We ran r²SCAN on ZrMn5Al7 intermetallic (Cm) and found that its Vzz(Zr) is 2.07 ×10²¹ V/m², its quadrupole asymmetry parameter for zirconium is 0.62, its magnitude of the Zr quadrupole coupling constant is 8.82 MHz and its highest NQR transition frequency for Zr is 2.49 MHz.

We ran r²SCAN+rVV10 on the lanthanum rhodium telluride La2RhTe (P21/m) and found that its optical reflectivity R at 450 nm is 41 %, its optical reflectivity R at 550 nm is 37 %, its optical reflectivity R at 633 nm is 38 % and its optical reflectivity R at 650 nm is 38 %.

When Sc4AlC2S (P-6m2) is calculated with r²SCAN, the Vzz(Al) is -6.17 ×10²¹ V/m², the quadrupole asymmetry parameter for aluminum is 0.00, the magnitude of the Al quadrupole coupling constant is 21.9 MHz, the highest NQR transition frequency for Al is 6.56 MHz, the Vzz(C) is 0.45 ×10²¹ V/m² and the quadrupole asymmetry parameter for carbon is 0.00.

When Ag2Ga2Bi intermetallic (I4/mmm) is calculated with r²SCAN, the calculated band gap is 0.0 eV.

We ran r²SCAN+rVV10 on Ca2As2Te (I4/mmm) and found that its density of states at the Fermi level is 0.27 per eV per atom.

When the silver zinc fluoride Ag6ZnF8 (R-3) is calculated with r²SCAN + SOC, the spin splitting ΔEVB is 0.00 meV, the valence-band spin-splitting coefficient α is 0.00 eV Å, the spin-orbit-induced spin splitting in the conduction band is 0.00 meV and the spin-splitting parameter α of the conduction band is 0.00 eV Å.

When La2Y3Pd2 intermetallic (C2/m) is calculated with r²SCAN (remark: metallic, and in good metals electrons carry most of the heat), the K/μ is 2.36, the longitudinal sound velocity vL is 3.44 km/s, the shear wave velocity is 1.79 km/s, the Debye-averaged speed of sound is 2.01 km/s, the θD is 195 K and the theoretical minimum κL is 0.42 W/mK.

We ran HSE06 on the radium ytterbium silver sulfide Ra2YbAg5S6 (C2/m) and found that its magnitude of the largest Yb magnetic moment within atomic spheres is 0.95 μ_B.

When Ti3V2Sb(PO4)6 (R3) is calculated with r²SCAN+U, the Sb 5p orbital occupancy per atom is 1.3, the centroid of the occupied Sb 5p PDOS (E_VBM = 0) is -6.67 eV, the P 3p orbital occupancy per atom is 1.0, the centroid of the occupied P 3p PDOS (E_VBM = 0) is -7.61 eV, the O 2p orbital occupancy per atom is 5.0 and the centroid of the occupied O 2p PDOS (E_VBM = 0) is -5.38 eV.

When K2NiP2O6 (R-3m) is calculated with r²SCAN+U, the average QTAIM charge of K is 0.86 e, the average QTAIM charge of Ni is 1.48 e, the average QTAIM charge of P is 3.04 e and the average QTAIM charge of O is -1.55 e.

When CaInGaBi intermetallic (Pmmm) is calculated with r²SCAN+rVV10, the optical reflectivity R at 450 nm is 70 %, the optical reflectivity R at 550 nm is 73 %, the optical reflectivity R at 633 nm is 74 % and the optical reflectivity R at 650 nm is 74 %.

We ran r²SCAN on MgAg3Au (Cmcm) and found that its free-carrier plasma frequency is 6.88 eV, its rms electron group velocity at EF is 11.0 ×10⁵ m/s, its figure of merit ρ0λ is 12.0 ×10⁻¹⁶ Ω m², its minimum plasma energy ħω_p is 6.38 eV, its max. plasma freq. is 7.23 eV and its ρλ product along the best axis is 11.0 ×10⁻¹⁶ Ω m².

We ran r²SCAN on SrMgSn intermetallic (P63mc) and found that its formation energy per atom is -0.6 eV/atom.

When LiTlZnS2 (I-4m2) is calculated with r²SCAN shifted to the HSE06 gap, the calculated absorption edge offset above Eg is 0.16 eV, the direct absorption onset at α = 10 μm⁻¹ is 3.36 eV, the linear absorption coefficient (direct transitions, 589 nm) is 0.00 per μm and the ideal solar cell efficiency η (thickness L = 0.5 μm, direct absorption) is 8.3 %.

We ran r²SCAN+rVV10 on the yttrium indium iodide YInI6 (C2) and found that its Vzz(Y) is 0.28 ×10²¹ V/m², its quadrupole asymmetry parameter for yttrium is 0.55, its Vzz(In) is -1.08 ×10²¹ V/m², its quadrupole asymmetry parameter for indium is 0.47, its magnitude of the In quadrupole coupling constant is 20.2 MHz and its highest NQR transition frequency for In is 3.31 MHz.

We ran r²SCAN on TmPdGe (Imm2) and found that its mean Bader atomic volume of thulium is 15.1 Å³, its mean Bader atomic volume of palladium is 21.3 Å³ and its mean Bader atomic volume of germanium is 19.8 Å³.

When Co4RuGa5 intermetallic (P4/mmm) is calculated with r²SCAN, the minimum cobalt–gallium bond distance d_min is 2.47 Å and the minimum ruthenium–gallium bond distance d_min is 2.56 Å.

We ran r²SCAN on Ti3Pt2Zn2 intermetallic (Cmmm) and found that its net spin moment is 0.0 μB/atom.

We ran r²SCAN on HfIrPdZn (I-4m2) and found that its shear modulus G is 74.2 GPa, its modulus of elasticity is 198 GPa, its ν is 0.33, its density is 14.4 g/cm3, its bulk modulus (K) is 197 GPa and its Ranganathan–Ostoja-Starzewski anisotropy index is 0.92.

When the strontium gold phosphide Sr6Au2P (Pnnm) is calculated with r²SCAN, the Au 5d orbital occupancy per atom is 9.9, the centroid of the occupied Au 5d PDOS (EF = 0) is -4.78 eV, the P 3p orbital occupancy per atom is 5.0 and the centroid of the occupied P 3p PDOS (EF = 0) is -2.18 eV.

When Ca3Ir(CN)3 (P63/m) is calculated with r²SCAN, the single-crystal elastic constant C11 is 112 GPa, the single-crystal elastic constant C12 is 77.1 GPa, the single-crystal elastic constant C13 is 34.7 GPa, the single-crystal elastic constant C33 is 140 GPa and the single-crystal elastic constant C44 is 21.7 GPa.

We ran r²SCAN on Ca5As3F (I4/mcm) and found that its non-SOC r2SCAN band gap is 1.35 eV.

We ran r²SCAN on SrPd2Pt intermetallic (R-3m) and found that its width of the hyperbolic region is 0.00 eV and its avg. Im ε_inter for λ from 800 to 2500 nm is 40.

When VCoPt14 (P4/mmm) is calculated with r²SCAN, the volume per atom is 15 Å3/atom.